DFT results

With GGA-PBEsol, we obtain for NiAs-type CuSn (-2.4% isotropic strain within the (0001) plane) a basal-plane resistivity scaling figure of merit (ρ0λ) of 8.223 10⁻¹⁶ Ω m², a ρ0 × λ (∥ c) of 10.49 10⁻¹⁶ Ω m², an energy relative to the unstrained structure of 13.06 meV per atom and an average in-plane stress (σxx + σyy)/2 (tensile > 0) of -4.614 GPa. With r²SCAN, we obtain for gamma titanium aluminide (pressurized to 5 GPa) a basal-plane resistivity scaling figure of merit (ρ0λ) of 8.212 10⁻¹⁶ Ω m² and a ρ0 × λ (∥ c) of 10.39 10⁻¹⁶ Ω m². With r²SCAN, we obtain for fcc copper (-1.6% isotropic strain within the (001) plane) a basal-plane resistivity scaling figure of merit (ρ0λ) of 6.554 10⁻¹⁶ Ω m², a ρ0 × λ (∥ c) of 6.432 10⁻¹⁶ Ω m², an energy relative to the unstrained structure of 2.568 meV per atom and an average in-plane stress (σxx + σyy)/2 (tensile > 0) of -2.598 GPa. Calculations on hcp Ag (P63/mmc) with GGA-PBEsol yield a basal-plane resistivity scaling figure of merit (ρ0λ) of 7.973 10⁻¹⁶ Ω m² and a ρ0 × λ (∥ c) of 8.749 10⁻¹⁶ Ω m². With r²SCAN, we obtain for AlCuNbRh (P4mm) a basal-plane resistivity scaling figure of merit (ρ0λ) of 8.517 10⁻¹⁶ Ω m² and a ρ0 × λ (∥ c) of 17.76 10⁻¹⁶ Ω m². Calculations on AlNi (R-3m) with GGA-PBEsol yield a basal-plane resistivity scaling figure of merit (ρ0λ) of 11.20 10⁻¹⁶ Ω m² and a ρ0 × λ (∥ c) of 6.662 10⁻¹⁶ Ω m². With r²SCAN, we obtain for face-centered cubic gold (+2% equibiaxial strain in (001), other strain components zero) a basal-plane resistivity scaling figure of merit (ρ0λ) of 8.727 10⁻¹⁶ Ω m², a ρ0 × λ (∥ c) of 8.764 10⁻¹⁶ Ω m², an energy relative to the unstrained structure of 12.30 meV per atom and an average in-plane stress (σxx + σyy)/2 (tensile > 0) of 5.347 GPa. Calculations on C2NbTi (P4/mmm) with GGA-PBEsol yield a basal-plane resistivity scaling figure of merit (ρ0λ) of 9.618 10⁻¹⁶ Ω m² and a ρ0 × λ (∥ c) of 9.285 10⁻¹⁶ Ω m². With revPBE, we obtain for C2Ta (P6/mmm) (with the lattice vectors of TaB2) a basal-plane resistivity scaling figure of merit (ρ0λ) of 4.226 10⁻¹⁶ Ω m² and a ρ0 × λ (∥ c) of 4.682 10⁻¹⁶ Ω m². Calculations on HfWNbC3 (P3m1) with GGA-PBEsol yield a basal-plane resistivity scaling figure of merit (ρ0λ) of 13.10 10⁻¹⁶ Ω m², a ρ0 × λ (∥ c) of 12.69 10⁻¹⁶ Ω m², a Poisson's ratio νH in the Hill approximation of 0.232, a speed of sound (longitudinal, polycrystalline) of 6.954 km s⁻¹, a transverse wave speed cT in a polycrystalline solid of 4.106 km s⁻¹ and a Debye temperature from elastic constants of 607.6 K. With AM05, we obtain for rock salt niobium monocarbide (Fm-3m) (+1.6% isotropic strain within the (111) plane) a basal-plane resistivity scaling figure of merit (ρ0λ) of 7.318 10⁻¹⁶ Ω m², a ρ0 × λ (∥ c) of 6.966 10⁻¹⁶ Ω m², an energy relative to the unstrained structure of 9.728 meV per atom and an average in-plane stress (σxx + σyy)/2 (tensile > 0) of 8.942 GPa. Calculations on bct indium (pressurized to 2 GPa) with PW91 yield a basal-plane resistivity scaling figure of merit (ρ0λ) of 6.952 10⁻¹⁶ Ω m² and a ρ0 × λ (∥ c) of 7.641 10⁻¹⁶ Ω m². Calculations on fcc calcium (Fm-3m) (-3% isotropic strain within the (001) plane) with PBE+D3(BJ) yield a basal-plane resistivity scaling figure of merit (ρ0λ) of 12.54 10⁻¹⁶ Ω m², a ρ0 × λ (∥ c) of 12.25 10⁻¹⁶ Ω m², an energy relative to the unstrained structure of 4.969 meV per atom and an average in-plane stress (σxx + σyy)/2 (tensile > 0) of -0.699 GPa. With r²SCAN, we obtain for AgPd2Sn (P-6m2) (with the lattice vectors of Au2AgSn) a basal-plane resistivity scaling figure of merit (ρ0λ) of 14.01 10⁻¹⁶ Ω m² and a ρ0 × λ (∥ c) of 19.23 10⁻¹⁶ Ω m². Calculations on C3Hf2Ta (P-3m1) with GGA-PBEsol yield a basal-plane resistivity scaling figure of merit (ρ0λ) of 13.36 10⁻¹⁶ Ω m², a ρ0 × λ (∥ c) of 13.21 10⁻¹⁶ Ω m², a Poisson's ratio νH in the Hill approximation of 0.196, a speed of sound (longitudinal, polycrystalline) of 6.467 km s⁻¹, a transverse wave speed cT in a polycrystalline solid of 3.975 km s⁻¹ and a Debye temperature from elastic constants of 574.6 K. Calculations on hexagonal tungsten carbide (P-6m2) (under uniaxial strain of -1.2% in the [0001] direction) with GGA-PBEsol yield a basal-plane resistivity scaling figure of merit (ρ0λ) of 21.03 10⁻¹⁶ Ω m², a ρ0 × λ (∥ c) of 29.53 10⁻¹⁶ Ω m², an energy relative to the unstrained structure of 4.362 meV per atom and a uniaxial stress (tension positive) of -11.46 GPa.